Formula, Symmetry, System, Functional, Nb magnetic moment in the lowest-energy configuration [Bohr magnetons], Ground-state relaxation volume [Å3], d_min(Nb-Si) in the lowest-energy configuration [Å], d_min(Nb-Mo) in the lowest-energy configuration [Å]
MoSi2, "I4/mmm, tetragonal", interstitial Nb (Nb(i)) diffusion, DFT (r2SCAN), 0, 30.6, 2.49, 3.22